Computed values

We ran LDA on HfS4Sn in C2/m, no. 12 and found that its N(E) within ~0.2 eV of E_F is 0.102 states/eV per atom.
We ran r2SCAN on a palladium substitutional on platinum (Pd_Pt) (site 2 of 2) in Fe2Ni3Pt3 in Pmm2, no. 25 (with 16.7% palladium) and found that its N(E) within ~0.4 eV of E_F is 0.593 states/eV per atom, its DOS spin polarization near E_F is -51.55 %, its total spin magnetic moment of the cell is 20.59 μ_B and its maximum local spin moment is 3.406 μ_B.
We ran PBE on the (100) surface of orthorhombic PtSi in Pnma, no. 62 (14.0 Å thick film) (remark: doubtful: it includes the strain energy of another functional's geometry) and found that its surface energy per unit area is 1.41 J m⁻².
When Sn substituting for Sc (next to 1 Sb, 1 Sc and 7 Te) in Sc2Sb2SeTe5 in Cm (1 in 6) is calculated with PBEsol, the theoretical largest spacing between adjacent energy levels near the Fermi level is 0.255 eV and the theoretical HOMO-LUMO gap is 0.000 eV.
When a neutral Mg vacancy in MgZnF4 in Cmmm (under -2% of biaxial strain in the (001) plane ({001} on the underlying tetragonal axes), 24-atom cell) is calculated with TPSS (remark: doubtful), the total spin magnetic moment of the cell is 2 μ_B.
We ran r2SCAN on HfTiMoN3 in Pm and found that its cell volume per atom is 10.5 A^3/atom.
We ran LDA on Be3Cu in C2/m, no. 12 and found that its cell parameter a is 7.852 Å, its lattice constant b is 2.658 Å and its unit-cell edge length c is 7.108 Å.
When ordered Sn0.75Si0.25S2 in C2, no. 5 is calculated with HSE06@PBE, the theoretical band gap is 2.61 eV.